Calculated properties

| Crystal | Symmetry | Case | Method | Remark | E_surf [J/m^2] | measured |
|---|---|---|---|---|---|---|
| GeSiO4 | P-421m | (100) surface, 8.6 Å film | SevenNet-l3i5 (machine-learned potential) | - | 0.91 | - |
| rock-salt LaSb | Fm-3m | (110) surface, 6.8 Å film | PBE | doubtful: it includes the strain energy of another functional's geometry | 0.96 | - |
| Ti₄CN₃(11-20) surface | R-3m | thickness t = 4.5 Å | PET-OMat-S (machine-learned potential) | - | 3.03 | - |
| fcc titanium(1 1 1) surface | - | thickness t = 19.0 Å | PBEsol | doubtful: it includes the strain energy of another functional's geometry | 1.99 | Ti (phase not stated): mean surface energy 1.7 J/m² (high temperature, printed temperature unit doubtful) |
| ordered Hf₀.₅Ti₀.₅GeSi(1 1 0) surface | F222 | thickness t = 8.6 Å | PET-OMat-S (machine-learned potential) | - | 1.72 | - |
| Ti₂VN₃(0 0 1) surface | I4/mmm | thickness t = 12.5 Å | PET-OMat-S (machine-learned potential) | - | 0.85 | - |
| w-boron nitride(10-10) surface | - | thickness t = 15.5 Å | PBEsol | doubtful: it includes the strain energy of another functional's geometry | 2.58 | - |
| ZnGeN2 | R3m | (11-20) surface, 9.7 Å film | LDA | doubtful: it includes the strain energy of another functional's geometry | 1.60 | - |
| CoNiSi4 | P4/mmm | (101) surface, 12.3 Å film | PBE | doubtful: it includes the strain energy of another functional's geometry | 1.41 | - |
| iron sesquioxide(0001) surface | R-3c | thickness t = 6.6 Å | PBEsol | doubtful | 1.44 | Fe2O3 (haematite, R-3c): mean surface energy 1.357 J/m² (surface free energy in vacuo) |
| Zn3SO2 | Cmc21 | (110) surface, 15.5 Å film | PW91 | doubtful: it includes the strain energy of another functional's geometry | 0.67 | - |
| Mg2ZnO3 | Immm | (001) surface, 9.1 Å film | PBE+D3(BJ) | doubtful: it includes the strain energy of another functional's geometry | 2.48 | - |
| Heusler VMn₂Al(1 1 0) surface | - | thickness t = 6.1 Å | PBE | doubtful: it includes the strain energy of another functional's geometry | 2.43 | - |
| ZnSiAsSb(11-20) surface | R3m | thickness t = 4.1 Å | PBEsol | - | 0.53 | - |
| CdMnTe₂(11-20) surface | P3m1 | thickness t = 6.8 Å | PBE | not the ground state; doubtful: it includes the strain energy of another functional's geometry | 0.28 | - |
| Mo₆C₅(1 1 0) surface | C2/m | thickness t = 4.4 Å | r2SCAN+SOC | doubtful: it includes the strain energy of another functional's geometry | 2.27 | - |
| karrooite (MgTi2O5) | Cmcm | (001) surface, 15.2 Å film | vdW-DF2 | doubtful: it includes the strain energy of another functional's geometry | 1.17 | - |
| TaSiC₂(10-10) surface | P6₃mc | thickness t = 5.6 Å | PET-OMat-S (machine-learned potential) | - | 1.44 | - |
| Pd5Ni | P-3m1 | (10-10) surface, 9.6 Å film | LDA | doubtful: it includes the strain energy of another functional's geometry | 2.19 | - |
| hexagonal potassium antimonide(0001) surface | - | thickness t = 16.0 Å | LDA | doubtful: it includes the strain energy of another functional's geometry | 0.24 | - |
| molybdenum mononitride(10-10) surface | P6₃/mmc | thickness t = 9.8 Å | PBEsol | - | 2.26 | - |
| beta-germanium(IV) nitride(0001) surface | - | thickness t = 4.6 Å | PET-OMAD-S+D3(BJ) (machine-learned potential) | - | 2.45 | - |
| ordered PbS₀.₅Se₀.₅(11-20) surface | R-3m | thickness t = 4.3 Å | PBEsol | doubtful: it includes the strain energy of another functional's geometry | 0.26 | - |
| cassiterite (stannic oxide) | - | (1 1 0)-oriented surface, thickness t = 10.2 Å | PBE+D3(BJ) | doubtful: it includes the strain energy of another functional's geometry | 1.41 | - |